First-principles data

- GaIn2Se3 in C2/m, (001) in-plane biaxial strain of -3%: PBE+D3(BJ) a 11.08 angstrom, unit-cell parameter b 3.893 angstrom, lattice parameter c 14.88 angstrom, mass per unit volume 5.911 g/cm^3, average nearest-neighbor distance ⟨dNN⟩ 2.565 angstrom, minimum first-shell distance around In 2.636 angstrom